Simulation summary

adsorbate-free W(110) against non-crystalline Si3N4 with 4.3 NH2 and 4.3 NH per square nanometre, initial uptake of (cyclopentadienyl)trimethoxohafnium after the inhibitor (dimethylamino)trimethylsilane (100 Pa; a layer with a one-molecule gap in each cell wherever it stays), precursor at 10 Pa | transition-state theory on rev-vdW-DF2//r²SCAN+rVV10 (no better than guessing on published processes) (remark: this method missed its lab check on sticking probabilities; first steps on ideal surfaces, not a film's selectivity; one patch of a glass that a learned potential made; the slab has a lower form; this approach missed its lab check on selectivity; uptake on W(110) may be too high) | log10 of the ratio of the uptake rate on W(110) to that on Si3N4 at 150 °C: 5.4 | log10 of the ratio of the uptake rate on W(110) to that on Si3N4 at 250 °C: 6.0 | log10 of the ratio of the uptake rate on W(110) to that on Si3N4 at 350 °C: 6.5